First-principles data

Compound, Space group, System, experiment, Theory, Result
Mn2GeSe4, I-42m, -, -, HSE12s, net magnetic moment 0.0 μB per atom
Sc3CoAg2, P4/mmm, -, -, MACE-MPA-0 (machine-learned potential), bulk modulus 81 GPa
Mg3Nb2O8, C2/m, -1% uniaxial strain along [100], -, HSE06, onset of strong absorption (10 per μm) 6.408 eV; reflectance at 589 nm 9.927 %; refractive index at 589 nm 1.920; extinction coefficient at 589 nm 0.000; refractive index at 193 nm 2.712; extinction coefficient at 193 nm 0.156
spinel CoFe₂O₄, Fd3̄m, at 3 GPa, "CoFe2O4 (Fd-3m) at ambient pressure: density = 5.3 g/cm³ (given as specific gravity); CoFe2O4 (spinel, Fd-3m) at ambient pressure: a = 8.392 Å", r²SCAN, lattice constant a 8.399 Å; density 5.260 g/cm³; mean distance to the nearest neighbour 1.971 Å; shortest distance from Fe to its first shell of neighbours 2.027 Å; longest distance from Fe to its first shell of neighbours 2.027 Å; change in volume -1.523 %